Computed values

- baddeleyite-type HfO2, point defect Ag_i, net spin moment: 0 μB for charge +3, 1 μB for charge +2: DD-r²SCAN (remark: the host also self-traps holes; such values missed their lab check) vertical luminescence energy for valence-band hole capture, initial defect charge +2 0.34 eV, vertical hole photoionization energy of the defect in charge state +3 2.65 eV